Task: estimate the r²SCAN+rVV10 result for Mg2LiCs3Cl8 (space group P-3m1).
Answer: splitting of the top two valence bands 0.00 eV

Q: What does r²SCAN give for CuPd3Sr4 (space group Pmm2)?
A: The density of electronic states at εF is 0.35 per eV per atom.